Calculated properties

* BiSbTe3, 2D slab: HSE06 valence band maximum below the vacuum level 5.32 eV
* corundum-type gallium oxide, (0001) surface, d_slab = 4.5 Å: LDA (remark: doubtful: it includes the strain energy of another functional's geometry) surface energy 1.91 J m-2
* hexagonal Ga2TeSe (space group P63mc), 2D slab, 2-layer stack: r2SCAN+D3(BJ) average distance from each atom to its closest neighbor 2.496 Å, separation of the outermost nuclei along the surface normal 13.11 Å, average spacing between neighboring layers 8.279 Å
* Nb2CP MAX phase: r²SCAN near-Fermi-level density of states (DOS, window half-width ≈ 0.2 eV) 0.314 states/eV per atom
* rhombohedral ZrSeTe (space group R3m), 2D slab, 3-layer stack: PW91 conduction band minimum below the vacuum level 5.33 eV
* orthorhombic TaTiNb2O8 (space group Pmmm): LAK (remark: doubtful: it includes the strain energy of another functional's geometry) heat of formation -2.93 eV/atom
* MnP-type iridium monosilicide: PET-OMat-S (machine-learned potential) heat of formation -0.69 eV/atom; vs observed: formation enthalpy -134 kJ/mol, or -0.694 eV/atom (298 K)
* tetragonal bismuth vanadate (space group P4/nbm), (100) surface, d_slab = 11.2 Å: HSE06+D3(BJ) computed electronic band gap 2.80 eV